Computed values

Calculations on silver at the lithium position (AgLi) in lithia (Fm-3m) (on 1 of 32 sublattice sites) with GGA-PBEsol yield a ΔE_sub of 3.99 eV.
With DFT-LDA, we obtain for the (11-20) surface of KHS (R3m) (7.4 Å film) an electron affinity of 2.15 eV.